Calculated properties

r2SCAN predicts that Na in an interstitial position in diamond (carbon) (q = -1) has a distance from Na to each of its 6th through 7th closest C neighbors of 1.92 Å, a Na–C stretching force constant for the 6th to 7th nearest C atoms of 14.4 eV/Å², a distance from Na to each of its 8th through 9th closest C neighbors of 1.94 Å and a Na–C stretching force constant for the 8th to 9th nearest C atoms of 13.1 eV/Å².
HSE06 (relaxed in HSE06) predicts that H_i defect in amorphous In-Y oxide, cation ratio In:Y = 5:1 (avg. over sites) (remark: a learned potential made the glass; not checked against measurements; only 4 of 12 sites gave a value; a larger cell would probably lower r2SCAN's barrier at some sites) has a lowest elementary-step barrier for H leaving a metal to become a hydroxyl, charge -1 of 1.04 eV.
optB86b-vdW predicts that SnSSe (S-Sn-Se from the top) on SnS$_2$ in the AbC BcA stacking (atomic planes listed from the bottom, A/B/C for anions, layers strained to share one in-plane unit cell) (remark: not checked against measurements) has a potential step (top vacuum minus bottom vacuum) of -286.1 mV, a wavenumber of the rigid-layer shear mode of 14.9 cm⁻¹ and an ω$_{LBM}$ (rigid layers) of 29.9 cm⁻¹.
r2SCAN ΔSCF gives an added O atom (bonded to 5 Ta at 2.18 to 2.59 Å; in the electrode's outer plane) at O on N's site (in the electrode's outer plane) in a stack of amorphous SiO2 between TaN(001) electrodes with 4.0 more O per nm² (remark: atoms' shifts narrowly missed their lab check; one small model of the interface; the oxide's binding energies are probably too high) a Fermi-level-referenced O 1s binding energy (calibrated with one measured line) of 531.17 eV.
binary-encounter-Bethe (BEB) theory on G0W0 levels//ωB97X-D3(BJ) gives gaseous TeO2Br (name: bromodioxotellurium) (remark: not checked against measurements) an electron ionization (EI) cross-section peak energy of 76 eV.
r2SCAN gives an O atom (neighbours Ga at 1.88 Å (which has 4 O), In at 2.08 Å (4 O), In at 2.13 Å (4 O); 2.35 Å from the defect) at an O vacancy (charge 0; the missing O was bonded to 3 In and 1 Ga; nearest metals In at 1.6 Å, In at 2.0 Å, Ga at 2.4 Å, In at 2.4 Å and In at 3.7 Å) in amorphous In-Ga oxide (In:Ga = 1:1) (remark: not checked against measurements; a learned potential made the glass; with the core hole its sign may differ) an initial-state O 1s core-level shift (CLS) from the mean O binding energy in the defect-free film of 0.20 eV and an O 1s binding energy shift without final-state effects, relative to the same atom in the absence of the defect of 0.33 eV.
HSE06 predicts that La/P co-doped tetragonal Hf$_{0.5}$Zr$_{0.5}$O$_2$ (P42/nmc) with 3.12% La and 3.12% P on the cation sites (zero stress, one Hf$_{15}$Zr$_{15}$LaPO$_{64}$ special quasirandom structure (SQS)) (remark: not checked against measurements; the tetragonal cell is distorted, and is tetragonal only on average) has a shortest axis of the pseudocubic unit cell of 5.090 Å, an intermediate edge length of the pseudocubic cell of 5.093 Å and a largest pseudocubic lattice parameter of 5.217 Å.
r2SCAN+rVV10 predicts that one H2 molecule in vitreous Y$_2$Si$_2$O$_7$ (at one cell's bottleneck, in a ring of 3 Y, 3 Si and 6 O atoms, centred 1.97 Å from the nearest atom of the undisturbed glass, closest contact H to O 1.90 Å, at the transition state) (remark: a learned potential made the glass) has a highest harmonic frequency from the guest-only partial Hessian of 4380 cm⁻¹, a 2nd highest harmonic eigenfrequency of the guest with the glass immobilised of 850 cm⁻¹, a 3rd highest harmonic frequency from the guest-only partial Hessian of 730 cm⁻¹, an ω$_{harm}$ of the guest (4th highest mode, fixed host) of 650 cm⁻¹ and an ω$_{harm}$ of the guest (5th highest mode, fixed host) of 390 cm⁻¹.
optB88-vdW on rev-vdW-DF2 geometries gives an ordered monolayer of the phosphonic acid C6H7O3P (R-PO(OH)2 → RPO3H* + H*, R = phenyl, H* on a surface anion) on bare tetragonal SrTiO3(001), TiO2-ended (remark: this kind of calculation missed its lab check; at one density or more, not every molecule is bonded to the surface; at one density or more, protons moved, so the layer isn't quite the equation's product) a grafting density σ with minimum energy per molecule (σ = 2.2, 3.3 or 4.95) of 3.30 molecules/nm².
optB86b-vdW on r2SCAN geometries gives vacancy-assisted Zr migration in cubic trimolybdenum silicide in Pm$\bar{3}$n, cubic (substitutional on the Mo site, paired with a Mo vacancy, chemical potentials limited by the elemental phases or spontaneous vacancy formation, competing compounds neglected) (remark: the same calculation in r2SCAN missed its lab check; diffusion in real samples may be far faster) a Q with thermal equilibrium vacancies (Mo-rich limit) of 5.04 eV and a Q with thermal equilibrium vacancies (Si-rich limit) of 4.63 eV.
r2SCAN-D4//ωB97X-D3(BJ) gives the gas-phase ion-pair formation e⁻ + Hdmae → NMe2⁺ (rearranged) + CH2CH2OH⁻ + e⁻ (parent molecule: 2-dimethylaminoethanol) (remark: not checked against measurements) a thermodynamic threshold (T = 0 K) of 8.53 eV.
r2SCAN gives vacancy-assisted Mn migration in hexagonal hafnium diboride in P6/mmm, hexagonal (Hf-site substitutional–vacancy pair, vacancy also on the Hf site) a net Bader charge of the Mn atom in the transition state of 0.73 e, a transition-state manganese magnetic moment of 3.30 μB, a relaxation volume ΔV$_{rel}$ at the transition state of 0.6 Å^3, a shortest Mn-B interatomic distance at the saddle point of 2.28 Å and a shortest Mn-Hf interatomic distance at the saddle point of 2.60 Å.
HISS predicts that a Si dangling bond (backed by two Si and one O) with added NH2 near the interface of La-doped HfO2/SiO2 on Si(001) (0.4 Å from the bottom SiO$_2$/Si(001) interface (interface 4), on the Si side) (remark: one site in one model; the site was built around H, so may be tight; a lower structure may be missing; its depth differs with its charge; not checked against measurements) has a passivation reaction energy (exothermic negative), exchanging atoms with N$_2$ and H$_2$ gas molecules, Fermi level at mid-gap of silicon of -3.11 eV and a passivation reaction energy ΔE$_r$ (products minus reactants, NH$_3$ source, 1/2 H$_2$ by-product, E$_F$ at mid-gap of Si) of -1.88 eV.
LAK on r2SCAN geometries predicts that an O atom (bonded to 2 In and 1 Ga; 2.98 Å from the defect) at an O vacancy (charge +2; the missing O was bonded to 1 In and 2 Ga; nearest metals Ga at 1.7 Å, Ga at 2.0 Å, In at 2.5 Å, Ga at 3.0 Å and Ga at 3.0 Å) in a-In-Ga-O (cation ratio In:Ga = 1:2) (remark: such values missed their lab check; a learned potential made the glass) has an oxygen-17 quadrupolar coupling C_Q of 4.68 MHz.
r2SCAN with half a core hole predicts that an O atom (neighbours Ga at 1.82 Å (which has 4 O), Zn at 1.93 Å (3 O), In at 2.11 Å (6 O)) in amorphous In-Ga-Zn-O (In:Ga:Zn = 1:4:1) (defect-free, melt-quenched sample 4, broadened by 1 eV, energy scale aligned to the experimental peak of ZnO) (remark: such values missed their lab check; a learned potential made the glass) has an O K-edge absorption threshold (taken at a cross-section of 0.25 Mb) of 532.21 eV, an intensity-weighted mean energy of the O K-edge absorption (528–548 eV) of 538.77 eV, an energy of the 1st of 3 peaks in the oxygen K-edge X-ray absorption spectrum of 535.1 eV, an E$_{peak}$ (O K-edge XAS, 2nd of 3 peaks) of 539.5 eV and an E$_{peak}$ (O K-edge absorption, peak 3 of 3) of 543.5 eV.
rev-vdW-DF2 gives the band of the bend of NH bonded to two Si (the higher in wavenumber of 2 such; one mode per cell) at the reacting site before the step N-MoF5* + N2H4 → N-MoF4(NHNH2)* + HF (earlier: MoF6 binds at N-H and loses F as HF; one surface proton had also moved) on β-Si$_3$N$_4$(0001) with 6.0 NH$_2$/nm² and 6.0 NH/nm² (cell area 1.5 nm²) (remark: not checked against measurements) an infrared intensity I$_⊥$ (per cell, field perpendicular to the surface plane) of 5.2 km/mol.
a mean-field microkinetic model on rev-vdW-DF2 (worse than guessing on published processes) predicts that thermal ALD of CuAl on Al/Cu-terminated η2-CuAl(001) (axes b < c < a) from Cu(P(CH3)3)Cp, then AlH(CH3)2 (doses: 10 Pa for 2 s then 100 Pa for 10 s, with 5 s purges) (remark: this model missed its lab check; the precursor already loosens a ligand as it lands; the model has no sink for the precursor's carbon, so any that stays limits growth; unlimited, CVD-like growth from an endless supply of gas, off the film's composition, with solid C favoured; the amount may depend on the film's assumed reach; the co-reactant alone keeps depositing its own metal) has a net number of Al atoms deposited per unit area per cycle at 400 °C of 4.4e+06 atoms/nm² and a net number of Cu atoms deposited per unit area per cycle at 400 °C of 30 atoms/nm².
harmonic transition-state theory on rev-vdW-DF2 predicts that the reaction Rh(acac)(CO)2* → Rh(acac)(CO)* + CO* on Rh(111) precovered with 6.4 CH3 per nm² (1.57 nm² cell, acac: acetylacetonate) (remark: this method missed its lab check on clean surfaces' barriers; any barrier to entering the layer is left out; may be too fast, as any rise to the separated fragments isn't counted) has a log10 of the unblocked reaction probability per gas-surface encounter at 300 °C (no blocking by the layer) of 0.0.
r2SCAN+rVV10 predicts that a surface O atom (bonded to 3 Mo, and to In of the adsorbate; 0.1 Å above the adsorbate-free surface's top heavy atom; one of 2 alike) beside the adsorbed product of the step InMe3 → InMe2* + Me* on Mo(110), with half a layer of O in threefold hollows (2×1) (coverage 0.89 per nm²) (remark: the product may have lower forms) has a distance from O to its nearest bonded Mo neighbour of 2.08 Å, a longest O–Mo bond length of 2.16 Å and a d(O–In_ads) of 2.25 Å.
r2SCAN with HSE06 band edges predicts that Ti incorporated on the Al sublattice in cubic Ga$_7$AlAs$_8$ in F$\bar{4}$3m, cubic (ordered alloy) (remark: such peaks were too low in GaN; this method missed its lab check on levels) has an emission peak energy for radiative electron capture in charge state +1 of 0.79 eV.
HISS gives a regular Al-Sn bond near the interface of amorphous Al2O3 on SnO(001) (0.7 Å into the SnO from interface 1, total charge 0, reaction: Al-Sn + NH3 → Al-NH2 + H-Sn) (remark: one path at one site in one model; may include a change elsewhere in the stack; not checked against measurements) an energy of the initial state with respect to the neutral site plus free NH$_3$ of -0.14 eV, a ΔE$_{TS}$ vs. neutral site + NH$_3$(g) of 2.86 eV and a relative energy of the final state (zero: separated neutral site and NH$_3$ gas molecule) of 1.08 eV.
PBEsol on r2SCAN+rVV10 geometries predicts that a free-standing (110) film of 6 cation layers cut from tetragonal (P42/nmc) ZrO2 (indexed on a 3.6 × 3.6 × 5.2 Å cell, with 1 HCl taken up on each face per 26 Å² cell) (remark: not checked against measurements; it may have no barrier to the lower form; only metastable) has a surface energy per unit area (mean of both faces, relative to the crystal and free HCl at 0 K) of 0.78 J/m^2 and an energy measured from the monoclinic (P21/c) bulk and a reservoir of free HCl at 0 K of 292.0 meV per cation.
LAK on r2SCAN geometries predicts that an O atom (bonded to 3 In and 1 Zn; 3.01 Å from the defect) at an O vacancy with one H 3.4 Å away (charge -1; as H on metal; the missing O was bonded to 1 In, 1 Ga and 2 Zn; the metals nearest to the vacant site are In at 1.4 Å, In at 2.1 Å, In at 2.1 Å, Zn at 3.0 Å and Ga at 3.4 Å) in amorphous In-Ga-Zn oxide (In:Ga:Zn = 4:2:3) (remark: such values missed their lab check; a learned potential made the glass; metals trap two of the electrons, and in HSE06 such forms are almost never as stable as charge +1) has an oxygen-17 quadrupolar coupling C_Q of 1.84 MHz.
DD-PBE0 on HSE06 geometries gives S on O's site in HfZrO4 in Pc (polar orthorhombic phase, Hf and Zr in alternate (001) planes, charge +1, spin 1/2, on the O site with 2 Hf and 1 Zr at a mean 2.11 Å, about C1 symmetry, nucleus: S with 2 Hf at 2.37 to 2.47 Å, 1 Zr at 2.50 Å and 2 O at 2.60 to 2.65 Å, part of the defect and with the most spin) (remark: this charge is never the stable one) a quadrupole coupling constant (QCC) eQV_zz/h for sulfur-33 of -36.5 MHz and a Voronoi atomic spin population ρ of 0.641 electrons.
rev-vdW-DF2 on r2SCAN+rVV10 geometries predicts that the reaction Si-H + CH3OH → Si-OCH3 + H2 of one molecule with one Si-H bond in hydrogenated amorphous silicon (a-Si:H) containing 10% hydrogen (H$_{12}$Si$_{108}$ supercell) (typical-bond average, N = 3) (remark: barely checked against measurements; a learned potential made the glass; probably about 0.2 eV too low, to judge by coupled cluster on molecules) has an E$_{TS}$ − E(lowest state of the molecule beside the bond) of 2.21 eV.
harmonic transition-state theory on r2SCAN+rVV10//rev-vdW-DF2 gives the reaction SiF3CH3* → CH3* + SiF3* on Pt(111) (remark: the same calculation in rev-vdW-DF2 missed its lab check on barriers) a log10 k$_f$(200 °C) in s⁻¹ of 0.6, a log10 k$_f$(300 °C) in s⁻¹ of 2.4, a log10 k$_f$(400 °C) in s⁻¹ of 3.8, a lg(k$_{rev}$/s⁻¹) at 300 °C, site-normalised, unit coverages of -6.1 and a log10 of the reaction probability per gas-surface collision at 300 °C of -9.4.
HSE06+rVV10 on r2SCAN+rVV10 geometries predicts that one Cr atom on free-standing pristine monolayer 1H-WSe$_2$, at 4% biaxial tension (remark: the same calculation in r2SCAN+rVV10 missed its lab check) has a depth of the deepest binding site below the free-atom energy (positive if bound) of 0.71 eV.
HISS gives As replacing Al near the interface between an Al$_2$O$_3$ overlayer and cation-terminated In$_{0.5}$Ga$_{0.5}$As(001) (5.8 Å into the amorphous Al2O3 from interface 1, the upper cation-terminated (001) face of In0.5Ga0.5As against Al2O3, at a site bonded to 5 O) (remark: one site in one model; one charge is only metastable; includes a wider rearrangement of the stack; not converged with the cell's size; the same calculation in HSE06 missed its lab check) a trap energy E$_T$ − E$_V$ for the +2/0 transition, with respect to the In$_{0.5}$Ga$_{0.5}$As valence band of -0.07 eV and a trap energy E$_T$ − E$_V$ for the +1/0 transition, with respect to the In$_{0.5}$Ga$_{0.5}$As valence band of -1.32 eV.
r2SCAN predicts that S on C's site next to S on C's site in 4H-SiC in P63mc (4H polytype, charge 0, on the C site with 4 Si at 1.89 Å and the C site with 4 Si at 1.88 to 1.90 Å, atom: S with 4 Si at 2.12 to 2.43 Å, part of the defect) has a net Bader charge on S in the ground state of -1.58 e.
r2SCAN gives a C dangling bond (backed by three Si) with added F near the interface of SiO2 on 4H-SiC(11-20) (0.9 Å into the 4H-SiC from interface 2) (remark: one site in one model; a lower structure may be missing; the passivant doesn't stay bonded at the defect; the defect moves or rebonds away from this site; its rebonding leaves an atom further out short of a bond; its depth differs with its charge; the same calculation in HSE06 missed its lab check) an E$_t$ − E$_v$ (-1/-2), 4H-SiC of 2.42 eV.
rev-vdW-DF2 predicts that the reaction Ru(EtCp)(dmpd)* → Ru(dmpd)* + (EtCp)* on Ru(0001) precovered with 7.5 CO per nm² (1.59 nm² cell, dmpd: 2,4-dimethylpentadienyl) (remark: this method missed its lab check on clean surfaces' barriers; a lower path may have been missed; any barrier to entering the layer is left out; the saddle is mainly another motion than the bond's breaking) has a transition-state energy referenced to the vapor-phase reactant of -0.99 eV.
r2SCAN gives an O atom (bonded to 1 In, 1 Ga and 1 Zn; 3.88 Å from the defect) at interstitial H (charge +1; as a hydroxyl; nearest metals Ga at 2.4 Å, Ga at 2.5 Å, Zn at 2.9 Å, In at 3.1 Å and Ga at 3.2 Å) in amorphous In-Ga-Zn oxide (In:Ga:Zn = 1:2:1) (remark: such values missed their lab check; a learned potential made the glass) an oxygen-17 quadrupolar coupling C_Q of 5.17 MHz and an asymmetry parameter η of the electric field gradient tensor of 0.48.